{"compound": "TiMo2TaSi4", "space_group": "Pmm2", "system": "-2.4% biaxial strain in the (100) plane", "method": "r²SCAN", "remark": "doubtful", "N(E) within ~0.2 eV of E_F [states/eV per atom]": 0.437, "energy relative to the unstrained structure [meV atom⁻¹]": 16.98}
{"compound": "HfTiS4", "space_group": "C2/m", "method": "r2SCAN+D3(BJ)", "remark": "doubtful", "electron effective mass m* [mₑ]": 0.59}